DFT results

Calculations on Pr₄NS₃Cl₃ (11-20) [P6₃mc] (outermost layer Cl (out of PrSCl), subsurface PrS (out of PrSCl) and Pr₂NSCl, from the bulk band edges) with r²SCAN (remark: 4f levels left out) yield an ionization potential of 6.04 eV.
With r2SCAN with HSE06 band edges, we obtain for a B-for-Si substitution (B_Si) in Al₂Si₂O₇ [C2/c] (remark: further charges may be stable) a unpaired electrons (charge 0) of 1 and a unpaired electrons (charge -1) of 0.00.
Calculations on the S–vacancy pair moving on the O sublattice in rhombohedral LAO [R-3c] (q=+2) with r²SCAN yield a migration barrier (in all three dimensions) of 1.14 eV and a top of the highest hop in which the guest moves of 1.14 eV.
Calculations on hexagonal diplatinum silicide (0001) (outermost layer Pt₃Si₂, subsurface Pt₃Si) with r²SCAN yield a work function of 5.05 eV. As measured, Pt2Si (I4/mmm) has a work function of 5.6 eV (approximate mid-value of reported values).